Task: estimate the r²SCAN ΔSCF on r²SCAN+rVV10 geometries result for a surface Ti atom (bonded to 3 O, and to 2 F of the adsorbate; 1.0 Å above the adsorbate-free surface's top heavy atom) beside reacted XeF2 (split into Xe (with no bond to the surface) and 2 × F (on Ti)) on O-terminated TiN(111) (1 ML of O on the sites of the next N layer, with H on one third of the O atoms) (coverage 1.08 per nm²) (remark: its lab check passed, but had no case like this; an idealized termination; its calibration, in a metal, may not carry over; other products may be lower).
Answer: core-level Ti 2p3/2 binding energy (from the Fermi level, calibrated to one measured line) 456.48 eV

Task: estimate the r²SCAN ΔSCF on r²SCAN+rVV10 geometries result for a Ti atom (in C6H18N3Ti; bonded to 3 N, and to 3 Ru of the surface) of the adsorbed product of the step Ti(NMe2)4 → Ti(NMe2)3* + NMe2* on bare (0001)-oriented ruthenium surface (coverage 0.99 per nm²) (remark: its lab check passed, but had no case like this; its calibration, in a metal, may not carry over; the product may have lower forms; less sure for a transition metal in a compound).
Answer: core-level Ti 2p3/2 binding energy (from the Fermi level, calibrated to one measured line) 454.59 eV

Q: What does RPBE ΔSCF on r²SCAN+rVV10 geometries give for a surface Ti atom (bonded to 8 Si, and to O of the adsorbate; level with the adsorbate-free surface's top heavy atom; one of 2 alike) beside intact adsorbed HCOOH on bare C54-phase TiSi₂(001) (coverage 0.64 per nm²) (remark: its lab check passed, but had no case like this; the thin slab distorts; the surface is metastable, as it has a lower form; its calibration, in a metal, may not carry over)?
A: The core-level Ti 2p3/2 binding energy (from the Fermi level, calibrated to one measured line) is 453.90 eV.

Q: What does r²SCAN ΔSCF give for a Ti atom (bonded to 5 N at 2.03 to 2.14 Å; 2.1 Å from the defect's centre; in the electrode's outer plane) at an O vacancy (2.0 Å into the amorphous HfO2 from the electrode's outer plane) in a stack of TiN(001)–amorphous HfO₂–TiN(001) junction (remark: atoms' shifts narrowly missed their lab check; one small model of the interface; the stack has a lower, rebuilt form)?
A: The core-level Ti 2p3/2 binding energy (from the Fermi level, calibrated to one measured line) is 454.82 eV and the core-level Ti 2p binding-energy shift (relative to the mean line inside the electrode without the defect) is -0.36 eV.

Task: estimate the HSE06 ΔSCF on r²SCAN+rVV10 geometries result for a surface Ti atom (bonded to 5 O, and to O of the adsorbate; 0.7 Å below the adsorbate-free surface's top heavy atom; one of 2 alike) beside reacted hexafluoroacetylacetone (enol) (split into C5HF6O2 (on Ti) and H (on O)) on bare TiO₂ anatase (101) surface (coverage 0.86 per nm²) (remark: its lab check passed, but had no case like this; its calibration, in a metal, may not carry over; other products may be lower; less sure, as electrons probably drifted into a level that the hole pulls down; less sure for a transition metal in a compound).
Answer: core-level Ti 2p3/2 binding energy (from the vacuum level of the adsorbate-free surface, calibrated to one measured line) 463.67 eV

Q: What does PBEsol ΔSCF on r²SCAN+rVV10 geometries give for a Ti atom (bonded to 4 F, and to Ir of the surface) of intact adsorbed TiF4 on bare Ir(111) (coverage 0.98 per nm²) (remark: its lab check passed, but had no case like this; its calibration, in a metal, may not carry over; less sure for a transition metal in a compound)?
A: The core-level Ti 2p3/2 binding energy (from the Fermi level, calibrated to one measured line) is 455.94 eV.

Task: estimate the r²SCAN ΔSCF result for a Ti atom (bonded to 1 O at 2.05 Å and 5 N at 2.08 to 2.15 Å; bonded to the added O; 4.2 Å into the electrode from the electrode's outer plane) at interstitial O (2.4 Å into the electrode from the electrode's outer plane) in a stack of O-enriched TiN(001)/monoclinic ZrO₂(010)/TiN(001) heterostructure (O excess of 5.5 nm⁻²) (remark: atoms' shifts narrowly missed their lab check; one small model of the interface; includes a wider rearrangement of the stack; atoms move off their sites).
Answer: core-level Ti 2p3/2 binding energy (from the Fermi level, calibrated to one measured line) 455.14 eV and core-level Ti 2p binding-energy shift (relative to the mean line inside the electrode without the defect) 0.09 eV

Q: What does LAK ΔSCF on r²SCAN geometries give for a Ti atom (bonded to 1 O at 2.02 Å and 5 N at 2.03 to 2.22 Å; bonded to the added O; in the electrode's outer plane against the amorphous HfO2) at interstitial O (2.0 Å into the amorphous HfO2 from the electrode's outer plane) in a stack of a-HfO₂/a-SiO₂ MIM structure (TiN(001) electrodes, added O dose of 1.7 × 10¹⁴ atoms/cm²) (remark: atoms' shifts narrowly missed their lab check; one small model of the interface; includes a wider rearrangement of the stack; atoms move off their sites)?
A: The core-level Ti 2p3/2 binding energy (from the Fermi level, calibrated to one measured line) is 455.56 eV and the core-level Ti 2p binding-energy shift (relative to the mean line inside the electrode without the defect) is 0.56 eV.

Q: What does HSE06 ΔSCF on r²SCAN+rVV10 geometries give for a Ti atom (bonded to 4 Cl, and to O of the surface) of intact adsorbed TiCl4 on bare, unpassivated (1̄11) surface of the monoclinic polymorph of HfO₂ (coverage 0.76 per nm²) (remark: its lab check passed, but had no case like this; its calibration, in a metal, may not carry over; less sure, as electrons probably drifted into a level that the hole pulls down; less sure for a transition metal in a compound)?
A: The core-level Ti 2p3/2 binding energy (from the vacuum level of the adsorbate-free surface, calibrated to one measured line) is 463.59 eV.